DFT results

## wurtzite AlN (P63mc), Sc on Al's site next to Ti on Al's site, charge 0, spin 1/2, about Cs symmetry, nucleus: Sc with 4 N at 2.03 to 2.09 Å, part of the defect, 3.12 Å from the atom with the most spin
PBEsol on HSE06 geometries results
remark: not checked against measurements
quadrupole coupling eQVzz/h of ⁴⁵Sc: -10.5 MHz

## 4H-SiC (P63mc), Sc on Si's site next to Ti on Si's site, 4H polytype, charge 0, spin 1/2, on the quasi-cubic site of Si and the quasi-cubic site of Si, about C1 symmetry, nucleus: Sc with 4 C at 2.08 to 2.17 Å, part of the defect, 2.17 Å from the atom with the most spin
DFT-HSE06 results
remark: not checked against measurements
quadrupole coupling eQVzz/h of ⁴⁵Sc: -17.0 MHz
field-gradient asymmetry η: 0.68